CsPrP₄O₁₂ (space group P2₁/c)
functional: r2SCAN0
mass density: 3.80 g/cc
formation energy ΔEcp relative to the most competing phases: -23 meV atom⁻¹

rock-salt YN
functional: r2SCAN
mass density: 5.82 g/cc
formation energy ΔEcp relative to the most competing phases: -335 meV atom⁻¹
cohesive energy Ec: 6.42 eV per atom
observed: density 5.9 g/cm³ (cubic, theoretical density), cohesive energy 1197 kJ/mol (heats of formation)

AgPd2Se3 (space group P-3m1)
functional: r2SCAN
mass density: 7.52 g/cc
formation energy ΔEcp relative to the most competing phases: 2 meV atom⁻¹
cohesive energy Ec: 3.43 eV per atom

Ag₂HgSnTe₄ (space group I-4)
functional: r2SCAN+rVV10
mass density: 6.48 g/cc
formation energy ΔEcp relative to the most competing phases: 14 meV atom⁻¹
cohesive energy Ec: 2.69 eV per atom
electronic DOS g(EF): 0.00 per eV per atom

Ba₂CuS₃ (space group Immm)
functional: r2SCAN
mass density: 4.46 g/cc
formation energy ΔEcp relative to the most competing phases: 41 meV atom⁻¹
cohesive energy Ec: 4.48 eV per atom
electronic DOS g(EF): 0.11 per eV per atom

MoTe₂O₇ (space group P2₁/c)
functional: r2SCAN+rVV10
mass density: 5.36 g/cc
formation energy ΔEcp relative to the most competing phases: -5 meV atom⁻¹
cohesive energy Ec: 4.61 eV per atom

LaMg₆In₆ (space group Immm)
functional: r2SCAN
mass density: 5.17 g/cc
formation energy ΔEcp relative to the most competing phases: 11 meV atom⁻¹
cohesive energy Ec: 2.46 eV per atom
electronic DOS g(EF): 0.32 per eV per atom

ScZrOsIr (space group F-43m)
functional: r2SCAN
mass density: 12.60 g/cc
cohesive energy Ec: 7.08 eV per atom
electronic DOS g(EF): 0.17 per eV per atom